Calculated properties

| compound | symmetry | system | functional | remark | result |
|---|---|---|---|---|---|
| stannite-type copper zinc germanium selenide | - | Zn-on-Cu antisite, in the growth that favours it most | r2SCAN with HSE06 band edges | - | defect formation energy at the valence band maximum (q = +1) -0.07 eV; defect formation energy at the valence band maximum (q = 0) 0.73 eV |
| zinc tin antimonide (ZnSnSb₂) | No. 122 | Eu on the Zn site, in the growth that favours it most | r2SCAN+rVV10 with HSE06 band edges | - | defect formation energy at the valence band maximum (q = +1) 2.07 eV; defect formation energy at the valence band maximum (q = 0) 1.95 eV; defect formation energy at the valence band maximum (q = -1) 2.87 eV; defect formation energy at the valence band maximum (q = -2) 3.57 eV |
| GeAsSe | No. 12 | Br on the Se site, in the growth that favours it most | r2SCAN+rVV10 with HSE06 band edges | further charges may be stable | defect formation energy at the valence band maximum (q = +1) 0.70 eV; defect formation energy at the valence band maximum (q = 0) 1.38 eV; defect formation energy at the valence band maximum (q = -1) 2.05 eV |
| strontium stannate (SrSnO₃) | No. 74 | vacancy on the O sublattice, site 8g at 0.25 0.04 0.25, in the growth that favours it most | r2SCAN with HSE06 band edges | further charges may be stable; The perfect crystal gains by a distortion that a defect or a carrier set off in another calculation, so it is probably unstable at 0 K, and these numbers are for the undistorted form | defect formation energy at the valence band maximum (q = +2) -3.92 eV; defect formation energy at the valence band maximum (q = +1) -1.23 eV; defect formation energy at the valence band maximum (q = 0) 1.50 eV |
| Dy2ZnS4 | Pnma | Dy on Zn's site, in the growth that favours it most | r2SCAN with HSE06 band edges | - | defect formation energy at the valence band maximum (q = +1) -1.04 eV |
| alumina (Al₂O₃) | No. 60 | vacancy on the Al sublattice, in the growth that favours it most | r2SCAN with HSE06 band edges | - | defect formation energy at the valence band maximum (q = +1) 4.42 eV; defect formation energy at the valence band maximum (q = -2) 9.26 eV; defect formation energy at the valence band maximum (q = -3) 12.55 eV |
| wurtzite-stannite HgCu₂SiSe₄ | - | Nd on the Hg site, in the growth that favours it most | r2SCAN with HSE06 band edges | - | defect formation energy at the valence band maximum (q = +1) 0.74 eV; defect formation energy at the valence band maximum (q = 0) 1.78 eV |
| RhSF | No. 156 | N on the S site, in the growth that favours it most | r2SCAN+rVV10 with HSE06 band edges | - | defect formation energy at the valence band maximum (q = +1) 1.54 eV; defect formation energy at the valence band maximum (q = 0) 2.17 eV; defect formation energy at the valence band maximum (q = -1) 3.75 eV |